| compound | symmetry | system | functional | remark | top zone-centre optical mode [1/cm] |
|---|---|---|---|---|---|
| In₄Al₂PBi₅ | P3m1 | - | r2SCAN | without LO-TO splitting | 312 |
| Mn₃Ge | I4/mmm | +0.5% biaxial strain in the (100) plane | r2SCAN | not the ground state; without LO-TO splitting | 271 |
| Ti₂MoRu | Fm3̄m | - | r2SCAN | without LO-TO splitting | 271 |
| TiAgGa₂ | P4/mmm | - | MACE-MPA-0 (machine-learned potential) | without LO-TO splitting | 199 |
| Tl₂SnHg₂Te₄ | C2/m | - | r2SCAN | without LO-TO splitting | 130 |
| VSi3C4 | Cm | - | MACE-MPA-0 (machine-learned potential) | without LO-TO splitting | 726 |
| MgYAlGe₂ | P3m1 | - | HSE06 | without LO-TO splitting | 303 |
| Sr₂HgO₂Cl₂ | C2/m | -0.5% biaxial strain in the (001) plane | r2SCAN | without LO-TO splitting | 615 |